Computed values

[binary-encounter-Bethe (BEB) theory on Hartree-Fock orbitals with an ωB97M-V threshold] gaseous SiHBr2I, name: dibromoiodosilane (remark: not checked against measurements): total electron-impact ionization cross section at 10 eV = 0.00975 Å², total electron-impact ionization cross section at 12 eV = 0.729 Å², total electron-impact ionization cross section at 15 eV = 3.27 Å², total electron-impact ionization cross section at 20 eV = 7.48 Å², total electron-impact ionization cross section at 30 eV = 12.4 Å², total electron-impact ionization cross section at 50 eV = 15.5 Å²
[harmonic transition-state theory on r2SCAN+rVV10//rev-vdW-DF2] WO(OH)(ads) → WO(ads) + OH(ads) on Si-terminated t-WSi2(112) (remark: the same calculation in rev-vdW-DF2 missed its lab check on barriers): log10 of the forward rate constant in s⁻¹ (200 °C) = 6.7, log10 of the forward rate constant in s⁻¹ (300 °C) = 7.7, log10 of the forward rate constant in s⁻¹ (400 °C) = 8.4, log10 of the backward rate constant in s⁻¹ (300 °C, per site at unit coverages) = 6.0